First-principles data

## bixbyite In2O3 (Ia-3), Ti on In's site next to a vacancy of In, on the In site with 6 O neighbours at a mean 2.18 Å and the In site with 6 O neighbours at a mean 2.19 Å, net spin 1 μB at charge +1 and 0 μB at charge 0
HISS results
remark: one charge is never the lowest (negative U); this method missed its lab check
donor level (0/+1) above Ev: 2.35 eV
donor level (0/+1) below Ec: 1.19 eV

## the third transition state in the aqueous cleavage of the Si-H bond of Si(OH)3-H by water (helped by NH3), 3 further explicit waters, etchant at 1 mol/L, associative path; at this point: H transfer
ωB97M-V/SMD//B3LYP-D4 results
intrinsic atomic orbital partial charge on the central silicon atom: 1.91 e
IAO partial charge of the leaving hydrogen atom: -0.43 e

## GaN(10-10) surface with each top-layer Ga capped by one NH2 and each top-layer N by one H, band of the antisymmetric Ga-N stretch of NH bonded to three Ga (mixed with the Ga-N stretch of NH2 bonded to Ga; 11 modes per cell), lateral cell size 1.0 nm²
GGA-PBEsol results
remark: less sure, as it couples to atoms that were held
harmonic freq. (intensity-weighted avg.): 567 1/cm

## a single Ta adatom on Al(110)
r2SCAN+rVV10 results
remark: the adatom is metastable, as it's lower once it enters or rearranges the surface
minimum adatom–Al distance in the ground-state adsorption geometry: 2.56 angstrom
vertical distance above the outermost atom of the clean surface, at the minimum-energy site: 0.95 angstrom
net Bader charge at the lowest-energy adsorption site: -1.73 e
adatom local spin magnetic moment, magnitude, by Hirshfeld analysis at the energetically most favourable site: 0.00 μ_B

## a-In–Ga–Zn–O with cation ratio In:Ga:Zn = 1:3:6, O atom (neighbours Ga at 1.91 Å (which has 3 O), Zn at 1.93 Å (4 O), Zn at 2.00 Å (4 O), Zn at 2.00 Å (4 O); 3.81 Å from the defect) at an O vacancy holding one H (charge 0; as H on metal; the missing O was bonded to 1 In, 1 Ga and 1 Zn; nearest metals Ga at 2.1 Å, Zn at 2.2 Å, In at 2.2 Å, Zn at 3.3 Å and Zn at 3.5 Å)
r²SCAN results
remark: not checked against measurements; a learned potential made the glass; it may ionize in a larger cell; this form is never the stable one in HSE06
isotropic ¹⁷O hyperfine constant a_iso: -77.4 MHz
principal ¹⁷O hyperfine coupling constant of smallest magnitude: -68.2 MHz
¹⁷O hyperfine principal value (intermediate in magnitude): -68.4 MHz
principal ¹⁷O hyperfine coupling constant of largest magnitude: -95.7 MHz

## monoclinic HfO2 (P21/c), Ca on Hf's site next to interstitial H, charge -1
r²SCAN results
q_Bader(O) for one atom 1.4 Å from the defect center: -1.36 e
q_Bader(O) for one atom 1.7 Å from the defect center: -1.31 e
q_Bader(O) for one atom 2.4 Å from the defect center: -1.29 e
q_Bader(O) for one atom 2.6 Å from the defect center: -1.35 e
q_Bader(O) for one atom 2.7 Å from the defect center: -1.34 e
q_Bader(Hf) for one atom 3.0 Å from the defect center: 2.63 e

## SiH4* + Cl* → SiH3* + HCl* on Si-terminated TaSi2(10-12) with a Cl precoverage of 9.2 per nm², simulation cell of 1.53 nm² in the surface plane
r2SCAN+rVV10//rev-vdW-DF2 results
remark: the same calculation in rev-vdW-DF2 missed its lab check on clean surfaces' barriers; the layer has a lower arrangement that the search missed; the barrier may be too high, as the path starts above the reactants' lowest state; the surface itself rearranges; the layer rearranges into a higher form than its reference, and a lower one may exist; may include a further rebuilding of the surface; the layer is metastable; only an estimate, as no saddle converged; it binds differently on the clean surface; the clean surface's value is doubtful
transition-state energy relative to that on the clean surface, both referenced to the gas phase: 3.86 eV

## V_O in amorphous In-Ga-Sn-O (In:Ga:Sn = 4:1:1 at. ratio), mean value for 5 oxygen sites, each 3-fold coordinated by indium
HSE results
remark: a learned potential made the glass; not checked against measurements
lowest vacancy hopping barrier for a single hop in the +2 charge state: 0.96 eV

## F-terminated m-HfO2(-111) (18.3 F nm⁻²), reaction Hf(CH3COO)* + F* + CH3COOH(g) → Hf(CH3COO)2* + HF(g) at a top Hf atom (originally bonded to 6 F; already out on the surface, 6.3 Å from its lattice site), surface: rebuilt, cell area: 1.31 nm²
RPBE//r2SCAN+rVV10 results
remark: not checked against measurements; the surface has many rebuilt forms, and lower ones may exist; the surface is metastable, as it has a lower form
ligand uptake energy (negative = exothermic): 1.02 eV

## melt-quenched amorphous InGaZnO4 (quench rate 3 K/ps), In atom (neighbours O at 2.07, 2.16, 2.23 and 2.24 Å; nearest metal In at 3.17 Å; 1.92 Å from the defect) with the most spin in its sphere at an O vacancy holding one H (charge 0; as H on metal; the missing O was bonded to 2 In and 1 Zn; nearest metals In at 1.9 Å, In at 2.1 Å, Zn at 2.1 Å, Ga at 3.3 Å and Zn at 3.4 Å)
HSE06 on r2SCAN geometries results
remark: not checked against measurements; a learned potential made the glass; it may ionize in a larger cell; this method's Ga and In couplings were 30 to 70% too small in two measured radicals; the isotropic part lacks core polarization; this form is never the stable one in HSE06
¹¹⁵In Fermi contact hyperfine coupling: 3793 MHz
A_min(¹¹⁵In) (hyperfine principal value of smallest magnitude): 3732 MHz
intermediate-magnitude principal value of the ¹¹⁵In hyperfine tensor: 3739 MHz
principal value of A(¹¹⁵In) with the largest magnitude: 3908 MHz

## Al2O3 on a 4H-SiC(0001) substrate, O atom (bonded to 4 Al at 1.81 to 2.13 Å; 2.3 Å from the defect's centre; 5.0 Å into the amorphous Al2O3 from the interface at the Si face (0001) of 4H-SiC) at an O vacancy (charge 0; 5.3 Å into the amorphous Al2O3 from the interface at the C face (000-1) of 4H-SiC) in a stack
HSE06 ΔSCF results
remark: atoms' shifts narrowly missed their lab check; one small model of the interface; not converged with the cell's size
O 1s core-level shift relative to the same atom in the defect-free structure: 0.13 eV

## F-decorated V_S near the interface between amorphous HfO2 and monolayer WS2, 1.5 Å from interface 1, on the WS2 monolayer side
HSE06+D3(BJ) results
remark: one site in one model; not checked against measurements
passivation ΔE referenced to molecular F2, midgap Fermi level of single-layer WS2, negative if exothermic: -3.38 eV
passivation reaction energy (negative if exothermic) from HF, releasing 1/2 H2 (Fermi level at mid-gap of monolayer WS2): -0.48 eV

## H transfer to the surface (SiH3Cl* → SiH2Cl* + H*) on the Si-terminated Mo3Si(110) slab with a preadsorbed Cl layer of 8.9 atoms nm⁻², simulation cell of 1.35 nm² in the surface plane
r2SCAN+rVV10//rev-vdW-DF2 results
remark: not checked against measurements
reaction energy with each species adsorbed separately: 0.66 eV

## MoI4_ad on the Si termination of tetragonal MoSi2(112) already bearing Cl adatoms at an areal density of 8.1 nm⁻², simulation cell of 1.24 nm² in the surface plane
rev-vdW-DF2 results
remark: the surface itself rearranges; it may split as it lands; the layer has a lower arrangement that the search missed; may include a further rebuilding of the surface
length of the Mo–I bond in the adsorbed state: 2.57 angstrom

## low quartz (silica), gallium–copper complex (Ga_Si–Cu_i), charge +1, spin 1/2, about C1 symmetry, nucleus: Ga with 4 O at 1.74 to 1.91 Å, part of the defect, 2.8 Å from the atom with the most spin
PBEsol on HSE06 geometries results
remark: the isotropic part lacks core polarization
A_iso(⁶⁹Ga): -18.3 MHz
Ga-69 dipolar hyperfine constant A_dip (A∥ = A_iso + 2A_dip): 0.45 MHz

## the reaction W((CH3)3CN)2(N(CH3)2)2(g) + 6 O2(g) → W(s) + 12 CO(g) + 15 H2(g) + 2 N2(g)
optB88-vdW//rev-vdW-DF2 results
remark: this method missed its lab check, putting depositions too far uphill
reaction energy (electronic): -3.63 eV
reaction free energy at 200 °C with each gas at 1 bar: -21.65 eV
reaction free energy at 300 °C with each gas at 1 bar: -24.65 eV
reaction free energy at 400 °C with each gas at 1 bar: -27.68 eV

## amorphous In-Ga-Zn oxide (In:Ga:Zn = 1:4:1), O atom (bonded to 2 In, 1 Ga and 1 Zn at 1.91 to 2.24 Å), defect-free, quenched sample 7
LAK on r2SCAN geometries results
remark: such values missed their lab check; a learned potential made the glass
¹⁷O QCC (C_Q): -2.34 MHz

## monolayer In2S2Se in the α-In2Se3 structure with atomic sequence S–In–Se–In–S from bottom to top, AbCaB form, metals in octahedral sites and middle anion centred, fixed polar-phase cell
r²SCAN results
remark: not checked against measurements
E − E_polar: 15.06 meV per 5-atom cell

## V_O+H complex in a-InWO with In:W = 5:1, q = +1, d(H–In) = 1.79 Å, d_min(H···O) = 2.49 Å
r²SCAN results
remark: a learned potential made the glass; this method's wavenumbers just missed their lab check
largest harmonic wavenumber of the hydrogen vibrations: 1557 1/cm
Bader charge of H: -0.43 e

## gas-phase dissociative ionization e⁻ + CoCp(C4H6) → CoCp + 1,3-C4H6⁺ + 2 e⁻, ligand: butadiene
r2SCAN-D4//ωB97X-D3(BJ) results
remark: not checked against measurements
thermodynamic threshold (T = 0 K): 11.76 eV

## single Sb_N substitution in the top atomic plane of the N-terminated (10-11) surface of ε-TaN, Sb displaced from the lattice site after relaxation
rev-vdW-DF2 results
remark: metastable, as the impurity lies lower away from the site
z(Sb) − z(top atoms of clean surface): 1.28 angstrom
deviation of the antimony atom from the regular lattice position: 1.29 angstrom
closest antimony–tantalum contact distance: 2.72 angstrom
Bader charge on Sb: -0.65 e
largest atomic displacement in the host lattice: 0.07 angstrom

## reaction BH3* → BH2* + H* on Rh(111) precovered with 1.3 hfac per nm², 1.57 nm² cell, hfac: hexafluoroacetylacetonate
harmonic transition-state theory on r2SCAN+rVV10//rev-vdW-DF2 results
remark: the same calculation in rev-vdW-DF2 missed its lab check on clean surfaces' barriers; any barrier to entering the layer is left out; the slab's lower magnetic state isn't used
base-10 logarithm of the reaction probability per incident gas molecule at 300 °C, if not blocked by the layer: 0.0

## tetragonal barium titanate, interstitial palladium atom, each chemical potential set to the energy per atom of the pure element
rev-vdW-DF2 with HSE06 band edges results
remark: the perfect host is probably unstable at 0 K; a lower state may be missing; not checked against measurements
formation energy for EF in the middle of the band gap: 3.11 eV
favored charge state for the Fermi level at the gap center: 2 e

## orthorhombic ZrAl (Cmcm), nitrogen–vacancy complex (N_i–V_Al), in a hole beside the vacant site
LAK + defect scattering theory results
remark: not checked against measurements
direction-averaged residual resistivity per atomic percent in the dilute limit: 32.1 μΩ cm per at.%